Calculated properties

At the PBEsol on HSE06 geometries level, a substitutional molybdenum impurity at the titanium site (Mo_Ti) in rutile TiO2 (charge +1, spin 1/2, about Cs symmetry, nucleus: O with 2 Ti at 1.95 to 2.01 Å and 1 Mo at 1.98 Å, 1.98 Å from the atom with the most spin, mean of 2 alike) (remark: its structure isn't quite that of the measured centre) shows a ¹⁷O isotropic hyperfine coupling constant of 2.68 MHz, an anisotropic part b of the ¹⁷O hyperfine interaction (A∥ = a_iso + 2b) of -5.91 MHz, a nuclear quadrupole coupling constant of ¹⁷O of -1.44 MHz and a net spin within the atom's Voronoi cell of 0.040 electrons.

At the ωB97M-V/SMD//B3LYP-D4 with no outer waters level, aqueous [Cu(C10H12N2O8)(OH)]³⁻ (distorted octahedral, doublet, ligand bound by 2 amine N and 3 carboxyl O; ligand, in any protonation state: ethylenediaminetetraacetate) shows a lowest Wiberg bond index (WBI) among the Cu–carboxyl O bonds of 0.07, a max WBI(Cu–O_carboxyl) of 0.17, a lowest Cu–N(amino) Wiberg bond order of 0.04, a largest Cu–N(amine) Wiberg bond index of the ligand of 0.18 and a Wiberg bond order of the Cu–hydroxide bond of 0.29.

At the r²SCAN+rVV10 level, a substitutional carbon impurity at the cadmium site (C_Cd) in CdTe shows a number of unpaired electrons per defect of charge +2 of 0.0, a number of unpaired electrons per defect of charge +1 of 1, a number of unpaired electrons per defect of charge 0 of 0.0 and a local magnetic moment on the C atom in charge state +1, within its PAW sphere of 0.14 Bohr magnetons.

At the RPBE//rev-vdW-DF2 level, SiH4 adsorbed on Mo(321) precovered with 6.3 I per nm² (1.11 nm² cell) (remark: the same calculation in rev-vdW-DF2 missed its lab check on clean surfaces; an adsorbed state may be short-lived; it may split as it lands) shows an adsorption energy ΔE_ads (exothermic negative) of -0.22 eV.

At the rev-vdW-DF2 level, outdiffusion of atomic nitrogen at the cobalt/silicon-terminated CoSi(100) surface (nitrogen overlayer of 5.1 atoms/nm² (4 per cell), most loosely bound atom migrating from its most stable interstitial site in the top 2.15 Å to its most stable adsorption site, others left adsorbed) (remark: not checked against measurements; magnetic, but relaxed without spin; the saddle leads to a state with a displaced host atom) shows a ZPE-uncorrected overall barrier of 0.42 eV, a ΔZPE‡ of -0.04 eV and a ν_0(300 °C) of 1.2e+13 s⁻¹.

At the r2SCAN meta-GGA level, (Sr, Si) co-doped layered hexagonal AlN with 8.33% Sr and 8.33% Si on the cation sites, layers held flat (zero external stress, random alloy modelled by one Al40Sr4Si4N48 SQS) (remark: the same calculation in HSE06 missed its lab check) shows a calculated band gap (counting any defect levels) of 3.14 eV.

At the r²SCAN+rVV10 level, tetragonal SrTiO3(001) (SrO termination), clean at the outset, carrying 2.5 adsorbed HCl per nm² (A = 1.21 nm² per surface cell) (remark: from a provisional projection) shows an initial-state average ICOHP of the back bonds to O left unbroken, for surface Sr that gains 1 added Cl neighbors of -0.63 eV and a mean ICOHP of remaining strontium–oxygen back bonds after the modification at surface Sr attached to 1 added Cl of -0.55 eV.

According to PBEsol + Kubo-Greenwood, Ir randomly substituted for Ni in NiSi (space group Pnma, orthorhombic) (24% of Ni sites, equivalent to 12.0 per 100 total lattice sites, no thermal vibrations, isotropic average) (remark: over 15% unsure, as the sampled cells differ) has an electrical resistivity in the T → 0 limit of 77.8 μΩ cm and a residual electrical resistivity normalized by defect concentration of 6.5 μΩ cm per % of sites.